{"compound": "CoPdCu intermetallic", "space_group": "#164", "system": "+1.5% biaxial strain in the (0001) plane, other dimensions held", "method": "GGA-PBE", "net magnetization [μB per atom]": 0.64}
{"compound": "spinel MgNi2O4", "method": "GGA-PBEsol", "net magnetization [μB per atom]": 0.29}
{"compound": "double perovskite Ba2NiMoO6", "method": "PBE+U", "net magnetization [μB per atom]": 0.20}
{"compound": "manganese cobalt gold antimonide (Mn2CoAuSb2)", "space_group": "#160", "method": "SCAN", "net magnetization [μB per atom]": 1.36}
{"compound": "RuMn", "space_group": "Cmmm", "method": "WC", "remark": "not the ground state", "net magnetization [μB per atom]": 1.51}
{"compound": "molybdenum chromium oxide (MoCrO4)", "space_group": "#65", "method": "GGA-PBEsol", "net magnetization [μB per atom]": 0.00}
{"compound": "Fe4Co3Pt", "space_group": "Im-3m", "method": "r²SCAN+rVV10", "net magnetization [μB per atom]": 2.30}
{"compound": "chromium vanadium selenide (CrVSe4)", "space_group": "#74", "system": "at 2 GPa", "method": "HSE", "net magnetization [μB per atom]": 0.60}
{"compound": "TiBi intermetallic", "space_group": "#225", "system": "on the lattice of ScBi", "method": "GGA-PBEsol", "net magnetization [μB per atom]": 0.36}
{"compound": "calcium iron titanium oxide (Ca3Fe2TiO8)", "space_group": "#4", "method": "r²SCAN", "net magnetization [μB per atom]": 0.00}
{"compound": "PtNi3 intermetallic", "space_group": "#12", "system": "spins ferromagnetic", "method": "r²SCAN", "net magnetization [μB per atom]": 0.67, "experimental value": "Ni0.75Pt0.25 (alloy): saturation moment per atom = 0.44 μB"}
{"compound": "antiperovskite Co3SnC", "system": "+2.4% biaxial strain in the (001) plane, other dimensions held", "method": "WC", "net magnetization [μB per atom]": 0.37}
{"compound": "sodium lithium manganese oxide (Na2Li3MnO4)", "space_group": "#41", "method": "PBE+U", "net magnetization [μB per atom]": 0.40}
{"compound": "FeSn2", "space_group": "Fmmm", "system": "+2% uniaxial strain along [001]", "method": "PW91", "net magnetization [μB per atom]": 0.00}
{"compound": "VTe2", "system": "sheet", "method": "GGA-PBE", "net magnetization [μB per atom]": 0.29}
{"compound": "ordered MnTe0.5Se0.5", "space_group": "#156", "system": "spins alternating (11-20) planes", "method": "GGA-PBE", "net magnetization [μB per atom]": 0.00}